Simulation summary

With r2SCAN, we obtain for a neutral phosphorus interstitial in Ag₈P [No. 139] (supercell size: 27 atoms) a largest shift of a host atom of 1.006 Å.
Calculations on a neutral Cu interstitial in La6TaO12 [R-3] (38-atom cell) with r2SCAN yield a largest shift of a host atom of 0.366 Å.
With r2SCAN, we obtain for neutral oxygen in an interstitial position in CaRhNiSi₂ [No. 119] (supercell size: 25 atoms) a largest shift of a host atom of 0.315 Å.
Calculations on neutral hydrogen in an interstitial position in BaPd₂Al₅ [No. 71] (supercell size: 32 atoms) with r2SCAN yield a largest shift of a host atom of 0.301 Å.
With r2SCAN, we obtain for a neutral hafnium interstitial in HfZr₂Pt₄Sb₄ [No. 121] (supercell size: 33 atoms) a largest shift of a host atom of 0.396 Å.
With r²SCAN+rVV10, we obtain for neutral lithium in an interstitial position in ZrSnPt₂S₈ [No. 156] (supercell size: 36 atoms) a largest shift of a host atom of 0.216 Å.
Calculations on neutral hydrogen in an interstitial position in Ti₂IrGe₂ [No. 128] (supercell size: 40 atoms) with r2SCAN yield a largest shift of a host atom of 0.105 Å.
Calculations on neutral lithium in an interstitial position in IrInO₄ [No. 14] (supercell size: 24 atoms) with r2SCAN yield a largest shift of a host atom of 0.278 Å.
Calculations on a neutral lanthanum interstitial in La₃FeGa₃Ge₂ [No. 157] (supercell size: 27 atoms) with r2SCAN yield a largest shift of a host atom of 2.590 Å.
With r²SCAN+D3(BJ), we obtain for neutral oxygen in an interstitial position in In₃Ga₅Se₄S₄ [No. 1] (supercell size: 32 atoms) a largest shift of a host atom of 0.462 Å.
Calculations on a neutral titanium-on-iridium antisite defect in ZrTiIr₂Co₂Zn₂ [No. 115] (supercell size: 32 atoms) with r2SCAN yield a largest shift of a host atom of 0.214 Å.
With r2SCAN, we obtain for neutral carbon in an interstitial position in La₂YSb₂ [No. 127] (supercell size: 30 atoms) a largest shift of a host atom of 0.372 Å.
Calculations on neutral hydrogen in an interstitial position in potassium dichloroiodate [No. 166] (supercell size: 28 atoms) with HSE06 yield a largest shift of a host atom of 1.738 Å.
With r2SCAN, we obtain for a neutral gallium interstitial in Sc₄GaAl₃N₈ [No. 8] (supercell size: 32 atoms) a largest shift of a host atom of 2.391 Å.
Calculations on a neutral Si interstitial in LaSi2TaO8 [I-4] (24-atom cell) with r2SCAN yield a largest shift of a host atom of 0.769 Å.
With r2SCAN, we obtain for a neutral aluminum vacancy (site 1 of 5) in Y₂CuAl₇ [No. 99] (supercell size: 30 atoms) a largest shift of a host atom of 0.180 Å.
Calculations on a neutral strontium vacancy in SrCa₄Ag₂ [No. 11] (supercell size: 28 atoms) with r2SCAN yield a largest shift of a host atom of 0.628 Å.
With r2SCAN, we obtain for a neutral O interstitial in Sc4Ru3Si [P4/mmm] (32-atom cell) a largest shift of a host atom of 0.403 Å.
With r2SCAN, we obtain for a neutral oxygen vacancy in Sr₂RuRhO₆ [No. 148] (supercell size: 30 atoms) a largest shift of a host atom of 0.296 Å.
Calculations on a neutral zirconium interstitial in Zr₂Sn [No. 62] (supercell size: 24 atoms) with r2SCAN yield a largest shift of a host atom of 0.603 Å.
Calculations on a neutral magnesium interstitial in MgCd₂Zn₂O₅ [No. 8] (supercell size: 30 atoms) with r2SCAN yield a largest shift of a host atom of 1.205 Å.
With r2SCAN, we obtain for neutral lithium in an interstitial position in Cd₅ZnS₅Se [No. 8] (supercell size: 36 atoms) a largest shift of a host atom of 0.134 Å.
With r2SCAN, we obtain for a neutral strontium interstitial in SrCoSeO₆ [No. 149] (supercell size: 27 atoms) a largest shift of a host atom of 0.390 Å.
Calculations on a neutral copper vacancy in AgCuSnTe₃ [No. 11] (supercell size: 24 atoms) with r2SCAN (remark: doubtful: the cells may differ in a second way, such as a distortion that only some of them made, so their differences needn't come from the stated change) yield a largest shift of a host atom of 0.455 Å.
With r2SCAN, we obtain for a neutral iridium interstitial in SrIrIn₂Ga₂ [No. 51] (supercell size: 24 atoms) a largest shift of a host atom of 0.406 Å.
With r2SCAN, we obtain for neutral copper in an interstitial position in potassium calcium chloride [No. 63] (supercell size: 30 atoms) a largest shift of a host atom of 0.144 Å.
With r2SCAN, we obtain for a neutral germanium-on-molybdenum antisite defect (next to 2 V) in VMo₅Ge₂ [No. 115] (supercell size: 32 atoms) a largest shift of a host atom of 0.049 Å.
Calculations on a neutral aluminum interstitial in In₂Al₂PAs₃ [No. 38] (supercell size: 32 atoms) with r2SCAN yield a largest shift of a host atom of 0.205 Å.
With r2SCAN, we obtain for a neutral molybdenum interstitial in Mo₃N₂ [No. 15] (supercell size: 30 atoms) a largest shift of a host atom of 2.052 Å.
Calculations on a neutral silicon vacancy (site 5 of 6) in SnSi₃C₂Ge₂ [No. 6] (supercell size: 32 atoms) with r2SCAN yield a largest shift of a host atom of 0.576 Å.
With HSE06, we obtain for a neutral He interstitial in RaSnF6 [R-3] (24-atom cell) a largest shift of a host atom of 0.301 Å.
Calculations on neutral oxygen in an interstitial position in Li₃Tl [No. 225] (supercell size: 32 atoms) with r2SCAN yield a largest shift of a host atom of 0.584 Å.